Computed values

## monoclinic Bi₂Si₂O₇ in C2/m, no. 12, (110) face, top layer O, then O and Bi, from the bulk band edges
DFT-r2SCAN results
electron affinity: 3.80 eV

## monoclinic ordered Cu₂Hg₀.₆Zn₀.₄SnS₄ in C2, no. 5, (201̄) face, top layer Cu, then S, Sn and CuS₂, from the bulk band edges
DFT-r2SCAN results
electron affinity: 5.23 eV

## LiBa2Cu3O6 in Fmmm, (111) surface, ending in O over LiCu2O3, from the bulk band edges
DFT-r2SCAN results
electron affinity: 3.67 eV

## orthorhombic K₂VO₂F₃ in Pnma, no. 62, (001) face, top layer K, then F, from the bulk band edges
DFT-HSE06 results
electron affinity: 1.53 eV